## Mn2Te3 (space group P6_3/mcm, No. 193), (10-11) facet, 8.1 Å thin film
r²SCAN results
electronic density of states near the Fermi level (within about 0.2 eV): 0.324 states/eV per atom
spin polarization around the Fermi energy: 74.04 %
largest atomic spin magnetic moment: 3.900 Bohr magnetons

## Fe (iron) (space group P6/mmm, No. 191), (10-10) facet, 7.8 Å thin film
r²SCAN results
remark: doubtful
net magnetic moment μ: 2.92 μB per atom

## PbHg2Cu4GeS6Se2 (space group Cm, No. 8)
MACE-MPA-0 (machine-learned potential) results
VRH shear modulus G: 16.70 GPa
VRH Young's modulus: 45.52 GPa
maximum phonon frequency at Γ (simulation cell): 291.2 cm-1
mixing enthalpy with respect to Cm Cu2HgPbS3Se and Cm Cu2HgGeS3Se: 11.05 meV per atom
Poisson's ratio from the Hill-averaged bulk and shear moduli: 0.363
longitudinal sound velocity vl (polycrystalline): 3.621 km/s

## LuNaCs2At6 (space group Fm-3m, No. 225), neutral antisite Na on the At sublattice (Na_{At}), periodic cell with 30 atoms
HSE results
calculated width of the largest electronic gap close to EF: 2.196 eV
calculated occupied-unoccupied gap: 0.693 eV